Computed values

Q: What does r2SCAN+rVV10 give for rubidium dysprosium zirconium sulfide (Rb3Dy3ZrS8) (space group #166)?
A: The electron mass (in the ab plane) is 0.61 m_e and the electron mass (along c) is 1.4 m_e.